Computed values

Ga4Al4N3As5 (Pm) was studied in MACE-MPA-0 (machine-learned potential), where its compression modulus equals 73 GPa.
Al5AuCo4 (Cm, monoclinic) was studied in PET-OMat-S (machine-learned potential), where its compression modulus equals 142 GPa.
Within MACE-MPA-0 (machine-learned potential), Al2ZrO5 (Cmcm) is found to have a compression modulus of 153 GPa.
Within GFN1-xTB (tight binding), SnGe3 (P-4m2) is found to have a compression modulus of 69 GPa.
Within r2SCAN, Mo2NbNi (Fm-3m, cubic) is found to have a compression modulus of 221 GPa.
HfSi4C5 (I-4) was studied in PBEsol, where its compression modulus equals 203 GPa.
Within PBE, Hf3N8Sn3 (P-6, hexagonal) is found to have a compression modulus of 117 GPa.
Within MACE-MPA-0 (machine-learned potential), In3Li5O4 (C2/m, monoclinic) is found to have a compression modulus of 31 GPa.
face-centered cubic metallic rhodium was studied in LAK, where its compression modulus equals 234 GPa. In the lab, it shows a bulk modulus of 270.5 GPa (fcc).
EuGd2O3 (Imm2, orthorhombic) was studied in MACE-MPA-0 (machine-learned potential), where its compression modulus equals 78 GPa.
zinc-blende aluminium phosphide (F-43m, cubic) was studied in GFN1-xTB (tight binding), where its compression modulus equals 70 GPa. In the lab, it shows a bulk modulus of 95 GPa.
In2N5Sc2Y (R-3m, rhombohedral) was studied in MACE-MPA-0 (machine-learned potential), where its compression modulus equals 158 GPa.
Within MACE-MPA-0 (machine-learned potential), MgO4SiZn (I2_12_12_1, orthorhombic) is found to have a compression modulus of 112 GPa.
HfNbO8Ti2 (P2, monoclinic) was studied in MACE-MPA-0 (machine-learned potential), where its compression modulus equals 152 GPa.
cubic calcium ruthenium trioxide (Pm-3m, cubic) was studied in PBEsol, where its compression modulus equals 180 GPa.
Within PBE, L12 Pt3Sc is found to have a compression modulus of 198 GPa.